Simulation summary

Formula, Symmetry, Case, expt., Functional, Remark, Result
orthorhombic InGaPSb, "Pmm2, orthorhombic", -, -, MGGAC, -, calculated smallest direct gap 0.862 eV
monoclinic Ca3In6Bi2Sb, "C2/m, monoclinic", -, -, GGA-PBEsol, -, formation energy -0.43 eV per atom
tetragonal TiCu2Sb, "P4/mmm, tetragonal", -, -, PET-OMAD-S (machine-learned potential), -, lowest optical phonon at the zone centre (negative if imaginary) 85.79 cm⁻¹
tetragonal RuIr2, "I4/mmm, tetragonal", -, -, r²SCAN, -, volume 14.0 Å³ per atom
zinc-blende ZnS, "F-43m, cubic", -, static permittivity = 8.1 (zincblende), GGA-PBEsol, -, static dielectric constant 9.0
trigonal MgZn5Se6, "P3m1, trigonal", constrained to the MgZn5S6 lattice, -, GW (G₀W₀@HSE06), -, calculated band gap 3.71 eV
HgZnSeS, Cc, +2.4% uniaxial strain along [010], -, MACE-MPA-0 (machine-learned potential), -, volume 25.3 Å³ per atom
rhombohedral AuCrS2, "R-3m, rhombohedral", -1% (10-10) biaxial strain, -, HSE, -, strain normal to the (10-10) plane 0.943 %
Ti2InZn, P4/mmm, -, -, GGA-PBEsol, -, elastic Debye temperature 368.2 K
cubic CuZnGe, "F-43m, cubic", constrained to the AuZnGe lattice, -, r²SCAN, -, "density of states within about 0.2 eV of the Fermi level 0.354 states/eV per atom; mean Fermi velocity 10.32 10⁵ m/s; Drude plasma energy (mean over directions) 7.428 eV; resistivity times mean free path, ρλ (mean over directions) 9.644 10⁻¹⁶ Ω m²"
rhombohedral PbZn3Se2Te2, "R3m, rhombohedral", constrained to the HgZn3Se2Te2 lattice, -, GGA-PBEsol, -, calculated smallest direct gap 0.899 eV
Cu2SiO4, I-42d, +0.8% biaxial strain in the (001) plane, -, MS-B86bl, -, magnetic moment 0.29 μB per atom
monoclinic Zn4Sn2TeSe5, "C2/m, monoclinic", -, -, r²SCAN, -, density of states within about 0.4 eV of the Fermi level 0.126 states/eV per atom
Ag2CuSn, Imm2, -, -, r²SCAN, -, formation energy 0.11 eV per atom
trigonal Ga6N2PAs3, "P3m1, trigonal", -, -, GGA-PBEsol, -, volume 18.3 Å³ per atom
tetragonal Ir2Al3, "I4/mmm, tetragonal", -, -, PET-MAD-S 1.6 (machine-learned potential), without LO-TO splitting, highest zone-center phonon 410 cm⁻¹